At the r2SCAN with HSE06 band edges level, a Ba vacancy defect (Vac_{Ba}) in Ba₃AlB₃O₉ (R3̄, no. 148) shows a (−/2−) charge transition level above the VBM of 1.90 eV and a (−/2−) charge transition level below the CBM of 4.44 eV.
According to HSE06 hybrid DFT, an Al dopant on a Mg site (Al_{Mg}) in Zn₄MgS₅ (P3m1, no. 156) (site 1a at 0 0 0.2) has a (+/0) charge transition level above the VBM of 3.40 eV and a (+/0) charge transition level below the CBM of 0.05 eV.
At the r2SCAN+rVV10 with HSE06 band edges level, a Ge dopant on an As site (Ge_{As}) in Ba₃As₁₄ (P2₁/c, no. 14) (site 4e at 0.29 0.5 0.19) (remark: further charges may be stable) shows a (+/−) charge transition level above the VBM of 0.40 eV and a (+/−) charge transition level below the CBM of 1.35 eV.
At the HSE06 hybrid DFT level, a Te vacancy defect (Vac_{Te}) in SbAs₃Te₆ (P2₁/m, no. 11) (site 2e at 0.57 0.25 0.9) (remark: further charges may be stable) shows a (2+/0) charge transition level above the VBM of 0.60 eV and a (2+/0) charge transition level below the CBM of 0.07 eV.
According to HSE06 hybrid DFT, a Sn dopant on a Bi site (Sn_{Bi}) in tetragonal zircon BVO (I4₁/amd, no. 141) has a (+/−) charge transition level above the VBM of 2.34 eV and a (+/−) charge transition level below the CBM of 1.40 eV.
At the r2SCAN+rVV10 with HSE06 band edges level, a N dopant on a Se site (N_{Se}) in Mg₂P₂Se₆ (R3̄, no. 148) shows a (0/−) charge transition level above the VBM of 0.09 eV and a (0/−) charge transition level below the CBM of 2.91 eV.
According to HSE06 hybrid DFT, an O vacancy defect (Vac_{O}) in double perovskite barium indium niobate (remark: further charges may be stable) has a (2+/0) charge transition level above the VBM of 3.06 eV, a (2+/0) charge transition level below the CBM of 2.06 eV, a (0/−) charge transition level above the VBM of 4.30 eV, a (0/−) charge transition level below the CBM of 0.82 eV, a (−/2−) charge transition level above the VBM of 4.71 eV and a (−/2−) charge transition level below the CBM of 0.41 eV.
At the r2SCAN with HSE06 band edges level, a S vacancy defect (Vac_{S}) in tetragonal silicon disulfide shows a (2+/0) charge transition level above the VBM of 1.17 eV, a (2+/0) charge transition level below the CBM of 3.04 eV, a (0/−) charge transition level above the VBM of 3.37 eV, a (0/−) charge transition level below the CBM of 0.83 eV, a (−/2−) charge transition level above the VBM of 3.75 eV and a (−/2−) charge transition level below the CBM of 0.46 eV.
According to HSE06 hybrid DFT, an O vacancy defect (Vac_{O}) in PbAs₂O₆ (P3̄1m, no. 162) (remark: further charges may be stable) has a (2+/0) charge transition level above the VBM of 2.23 eV, a (2+/0) charge transition level below the CBM of 1.63 eV, a (0/2−) charge transition level above the VBM of 2.50 eV and a (0/2−) charge transition level below the CBM of 1.36 eV.
According to r2SCAN+rVV10 with HSE06 band edges, a H interstitial (Hᵢ) in ScLiCs₂Cl₆ (R3̄m, no. 166) has a (+/−) charge transition level above the VBM of 3.85 eV and a (+/−) charge transition level below the CBM of 1.56 eV.
At the r2SCAN+rVV10 with HSE06 band edges level, a Cl dopant on a Se site (Cl_{Se}) in AuAgTeSe₃ (P2₁/m, no. 11) (site 2e at 0.4 0.25 0.35) (remark: further charges may be stable) shows a (+/0) charge transition level above the VBM of 0.20 eV and a (+/0) charge transition level below the CBM of 0.02 eV.
According to r2SCAN+rVV10 with HSE06 band edges, an Ac vacancy defect (Vac_{Ac}) in ZrAc₂Cs₂Se₆ (C2/m, no. 12) (remark: further charges may be stable) has a (3+/+) charge transition level above the VBM of 0.55 eV, a (3+/+) charge transition level below the CBM of 2.14 eV, a (+/−) charge transition level above the VBM of 1.03 eV, a (+/−) charge transition level below the CBM of 1.66 eV, a (−/3−) charge transition level above the VBM of 1.42 eV and a (−/3−) charge transition level below the CBM of 1.26 eV.
According to r2SCAN with HSE06 band edges, Cl on O's site in cubic SrTiO3 (Pm-3m) (remark: further charges may be stable; The perfect crystal gains by a distortion that a defect or a carrier set off in another calculation, so it is probably unstable at 0 K, and these numbers are for the undistorted form) has a (+/0) charge transition level above the VBM of 3.34 eV and a (+/0) charge transition level below the CBM of 0.00 eV.
According to HSE06 hybrid DFT, a pair made of a Ta dopant on a Hf site and an In dopant on a Hf site (Ta_{Hf}–In_{Hf}) in monoclinic hafnia has a (+/0) charge transition level above the VBM of 0.34 eV, a (+/0) charge transition level below the CBM of 5.35 eV, a (0/−) charge transition level above the VBM of 4.77 eV, a (0/−) charge transition level below the CBM of 0.91 eV, a (−/2−) charge transition level above the VBM of 5.39 eV and a (−/2−) charge transition level below the CBM of 0.30 eV.
According to r2SCAN with HSE06 band edges, interstitial O in Lu2SiO5 (P21/c) (remark: further charges may be stable) has a (0/2−) charge transition level above the VBM of 2.47 eV and a (0/2−) charge transition level below the CBM of 3.88 eV.
At the HSE06 hybrid DFT level, an Al vacancy defect (Vac_{Al}) in Al₃Sr₃Ge₂SbO₁₄ (P321, no. 150) shows a (3+/2+) charge transition level above the VBM of 0.94 eV, a (3+/2+) charge transition level below the CBM of 4.53 eV, a (2+/+) charge transition level above the VBM of 1.24 eV, a (2+/+) charge transition level below the CBM of 4.23 eV, a (+/−) charge transition level above the VBM of 2.31 eV and a (+/−) charge transition level below the CBM of 3.15 eV.